## hexagonal BN, (N_B–O_N) defect complex, using measured cell parameters, net charge +1
DFT-r2SCAN results
remark: such values missed their lab check
N 1s XPS binding energy shift from the pristine host (initial-state approximation, one atom 1.1 Å away from the defect center): 5.25 eV
initial-state contribution to the N 1s XPS binding-energy shift from the pristine crystal, averaged over 2 atoms 2.0 Å from the defect centre: 3.78 eV
initial-state contribution to the N 1s XPS binding-energy shift from the pristine crystal, averaged over 2 atoms 2.5 Å from the defect centre: 1.30 eV
initial-state contribution to the N 1s XPS binding-energy shift from the pristine crystal, averaged over 2 atoms 3.2 Å from the defect centre: 0.64 eV